DFT results

With rev-vdW-DF2, we obtain for an ordered monolayer of the carboxylic acid C9H18O2 (R-COOH → RCOO* + H*, R = octyl, H* on a surface anion) on bare (110) surface of RuO2 (5.1 molecules per nm², 2 per cell) (remark: this kind of calculation missed its lab check; r2SCAN+rVV10's magnetism here may be an artefact; not every molecule is bonded to the surface; protons moved, so the layer isn't quite the equation's product; without spin, though the layer may be magnetic) a monolayer thickness (from the uncoated surface's top atom to the molecules', not counting H) of 11.2 Å.

With rev-vdW-DF2, we obtain for an ordered monolayer of the alkyne C14H26 (Si-H* + R-C≡CH → Si-CH=CHR*, R = dodecyl) on Si(110):H (1 H per topmost Si) (4.79 molecules per nm², 2 per cell) (remark: this kind of calculation missed its lab check) a monolayer thickness (from the uncoated surface's top atom to the molecules', not counting H) of 15.5 Å.

With rev-vdW-DF2, we obtain for an ordered monolayer of the carboxylic acid C3H6O2 (R-COOH → RCOO* + ½ H2, R = ethyl) on bare (110) surface of NiAl (4.33 molecules per nm², 1 per cell) (remark: this kind of calculation missed its lab check) a monolayer thickness (from the uncoated surface's top atom to the molecules', not counting H) of 4.4 Å.

With rev-vdW-DF2, we obtain for an ordered monolayer of the thiol C12H23F3S (R-SH → RS* + ½ H2, R = 12,12,12-trifluorododecyl) on bare TiN(100) (4.48 molecules per nm², 2 per cell) (remark: this kind of calculation missed its lab check) a monolayer thickness (from the uncoated surface's top atom to the molecules', not counting H) of 15.0 Å.

Calculations on an ordered monolayer of the phosphonic acid C11H23O3P (R-PO(OH)2 → RPO3H* + ½ H2, R = undec-10-enyl) on clean Ir(111) (3.93 molecules per nm², 1 per cell) with rev-vdW-DF2 (remark: this kind of calculation missed its lab check) yield a monolayer thickness (from the uncoated surface's top atom to the molecules', not counting H) of 12.6 Å.

With rev-vdW-DF2, we obtain for an ordered monolayer of the phosphonic acid C10H6F17O3P (R-PO(OH)2 → RPO3* + H2, R = 1H,1H,2H,2H-perfluorodecyl) on clean Au(111) (2.75 molecules per nm², 1 per cell) (remark: this kind of calculation missed its lab check; without the herringbone reconstruction) a monolayer thickness (from the uncoated surface's top atom to the molecules', not counting H) of 13.0 Å.

Calculations on an ordered monolayer of the carboxylic acid C12H24O2 (R-COOH → RCOO* + H*, R = undecyl, H* on a surface anion) on bare wurtzite ZnO(10-10) (3.98 molecules per nm², 2 per cell) with rev-vdW-DF2 (remark: this kind of calculation missed its lab check) yield a monolayer thickness (from the uncoated surface's top atom to the molecules', not counting H) of 12.6 Å.

Calculations on an ordered monolayer of the amine C18H39N (R-NH2 → RNH2*, R = octadecyl) on bare WC(0001), ending in W (4.55 molecules per nm², 1 per cell) with rev-vdW-DF2 (remark: this kind of calculation missed its lab check) yield a monolayer thickness (from the uncoated surface's top atom to the molecules', not counting H) of 20.4 Å.

With rev-vdW-DF2, we obtain for an ordered monolayer of the phosphonic acid C12H24F3O3P (R-PO(OH)2 → RPO3H* + ½ H2, R = 12,12,12-trifluorododecyl) on clean Rh(111) (4.6 molecules per nm², 2 per cell) (remark: this kind of calculation missed its lab check) a monolayer thickness (from the uncoated surface's top atom to the molecules', not counting H) of 17.3 Å.

With rev-vdW-DF2, we obtain for an ordered monolayer of the phosphonic acid C18H39O3P (R-PO(OH)2 → RPO3H* + ½ H2, R = octadecyl) on clean Cu(110) (4.46 molecules per nm², 2 per cell) (remark: this kind of calculation missed its lab check) a monolayer thickness (from the uncoated surface's top atom to the molecules', not counting H) of 20.1 Å.

Calculations on an ordered monolayer of the thiol C11H24S (R-SH → RS* + H*, R = undecyl, H* on a surface anion) on bare rutile SnO2(110) (3.11 molecules per nm², 2 per cell) with rev-vdW-DF2 (remark: this kind of calculation missed its lab check; sensitive to the slab's thickness) yield a monolayer thickness (from the uncoated surface's top atom to the molecules', not counting H) of 8.5 Å.

Calculations on an ordered monolayer of the alkene C14H28 (C-H* + R-CH=CH2 → C-CH2CH2R*, R = dodecyl) on diamond(111) with complete H termination of the top C atoms, one H each (3.65 molecules per nm², 1 per cell) with rev-vdW-DF2 (remark: this kind of calculation missed its lab check) yield a monolayer thickness (from the uncoated surface's top atom to the molecules', not counting H) of 12.6 Å.

With rev-vdW-DF2, we obtain for an ordered monolayer of the alcohol C4H10O (R-OH → RO* + ½ H2, R = butyl) on clean Al(111) (4.84 molecules per nm², 1 per cell) (remark: this kind of calculation missed its lab check) a monolayer thickness (from the uncoated surface's top atom to the molecules', not counting H) of 6.0 Å.